Computed values

Q: What does PBEsol give for Sb substituting for Sn in TaFe2Sn in Fm-3m (1 in 8) (remark: not the ground state)?
A: The substitutional energy is 0.26 eV.

Task: estimate the CHGNet 0.3.0 (machine-learned potential) result for Na10Pd5S9O in P1 (far pair).
Answer: pair interaction energy (negative = attractive) -0.108 eV

Task: estimate the vdW-DF-cx result for Au substituting for Rh in TiRh3 in Pm-3m (1 in 24) (remark: doubtful: it includes the strain energy of another functional's geometry).
Answer: substitutional energy 0.23 eV

Q: What does r²SCAN give for a (11-20) slab of BaHfP2 in R-3m (film thickness 7.8 Å)?
A: The calculated electronic band gap is 0.57 eV.

Q: What does PBEsol give for Fr4OCl2 in I4/mmm?
A: The average volume per atom is 42.2 Å3/atom.

Task: estimate the r²SCAN result for As substituting for Sn in YZnSn in P63/mmc (1 in 12).
Answer: length of lattice vector a 4.431 Å, unit-cell edge length c 16.16 Å, average nearest-neighbor distance at the 3-coordinate dopant site 2.611 Å and volume change per atom -1.083 %

Task: estimate the HSE06 result for a (100) slab of SrNiGe3 in I4mm (film thickness 6.5 Å) (remark: doubtful).
Answer: density of states N(E) averaged over approximately EF ± 0.2 eV 0.355 states/eV per atom

Task: estimate the HSE06 result for Y2GaGe2 in C2/m.
Answer: calculated electronic band gap 0.00 eV

Task: estimate the LDA result for Fe2Te in P-3m1.
Answer: magnetic moment per atom 0.91 μB/atom

Q: What does PBEsol give for a (001) slab of Na3BrI2 in Immm (film thickness 13.3 Å)?
A: The specific surface energy is 0.20 J/m².

Q: What does r²SCAN+rVV10 give for the V_Si⁰ defect (site 4 of 6) in Si6GeSn5 in Cm (supercell size: 36 atoms, reference: pure elements)?
A: The formation energy E_f is 0.76 eV.

Task: estimate the HSE06 result for a (10-10) slab of CsSnBi in P63mc (film thickness 7.9 Å).
Answer: calculated electronic band gap 0.00 eV